DFT results

We ran PET-OMat-S (machine-learned potential) on monoclinic Au2 Se3 Si1 [Cc] and found that its heat of formation is -0.18 eV atom⁻¹.